DFT results

r²SCAN run on La2Cu2O5 [Pbam, no. 55], Gd_La center, 1 in 8 (remark: doubtful: the cells may be in different spin or electronic states, so their differences needn't come from the stated change) finished: substitution energy = 0.16 eV
SevenNet-0 (machine-learned potential) run on Ti5Se4 [I4/m], Mg substituting for Ti (12-fold site), 1 in 15 finished: substitution energy = 1.52 eV
r2SCAN+SOC run on Zn3S2Se [P63mc, no. 186], Ga_Zn center (next to 3 S and 1 Se), 1 in 24 (remark: doubtful) finished: substitution energy = 1.71 eV
r2SCAN+SOC run on SrIrGe2 [C2/c, no. 15], Ca_Sr center, 1 in 8 (remark: doubtful: it includes the strain energy of another functional's geometry) finished: substitution energy = 0.07 eV
r2SCAN+rVV10 run on Fe6Co3Pt4Ni3 [Cmmm, no. 65], Ga_Co center (next to 8 Fe and 4 Pt), 1 in 6 (remark: doubtful: it includes the strain energy of another functional's geometry) finished: substitution energy = -0.77 eV
r²SCAN run on YSc3In2N6 [P3m1, no. 156], P_N center (site 1 of 6), 1 in 24 finished: substitution energy = 2.66 eV
GGA-PBEsol run on Cs2NbSeCl5 [I4mm, no. 107], Br_Se center, 1 in 4 finished: substitution energy = -0.83 eV
PET-OMat-S (machine-learned potential) run on ScHf4Zn5 [P4/mmm, no. 123], W_Sc center, 1 in 4 finished: substitution energy = 2.08 eV
r²SCAN run on Ga3AlBAs5 [Cm, no. 8], Fe_Ga center (site 2 of 3), 1 in 15 finished: substitution energy = 1.62 eV
r2SCAN+D3(BJ) run on orthorhombic SiAs2, In_Si center (site 1 of 2), 1 in 16 finished: substitution energy = 0.84 eV
r²SCAN run on Cu2HgGeS2Se2 [C2, no. 5], Bi_Se center, 1 in 8 finished: substitution energy = 1.60 eV
r2SCAN+rVV10 run on InGa3P3As [R3m, no. 160], Se_As center, 1 in 4 (remark: doubtful) finished: substitution energy = 0.17 eV